{"compound": "surface Mo vacancy on C11b MoSi₂(110) with Mo/Si termination", "system": "unreconstructed", "method": "PBEsol", "remark": "not checked against measurements; this ideal face wouldn't be stable in equilibrium; may not be converged with the cell's size", "effective formation energy (against the bulk, stoichiometric crystal at 300 °C) [eV]": 0.08}